{"formula": "monoclinic HfO2", "sg": "P21/c", "case": "Sr on Hf's site next to a vacancy of O, on the O site with 3 Hf neighbours at a mean 2.08 Å, net spin 1 μB at charge -1 and 0 μB at charge -2", "xc": "HISS", "remark": "such values missed their lab check", "vertical photoionization energy (electron release from charge -2) [eV]": 2.03}
{"formula": "HfZrO4", "sg": "Pc", "case": "Sc on Hf's site, net spin 1 μB at charge 0 and 0 μB at charge -1", "xc": "HSE06", "remark": "the same atoms are lower as another defect; the host also self-traps holes; such energies were too low in their lab check", "vertical photoionization energy (hole release from charge 0) [eV]": 2.02}
{"formula": "rutile TiO₂", "sg": "P4₂/mnm", "case": "Ta_{Ti} defect, total magnetic moment 0 μB for q = +1 and 1 μB for q = 0", "xc": "HISS", "remark": "depends on the cell's size; such values missed their lab check", "vertical photoionization energy (electron release from charge 0) [eV]": 1.84}
{"formula": "bixbyite In₂O₃", "case": "Se_{O} defect, M_tot = 1 μ_B at q = +3, M_tot = 0 μ_B at q = +2, metastable state at q = +3", "xc": "HSE06", "remark": "it has rearranged away from the named sites; one charge is never the lowest (negative U); the host also self-traps holes; such energies were too low in their lab check", "vertical photoionization energy (hole release from charge +3) [eV]": 0.99}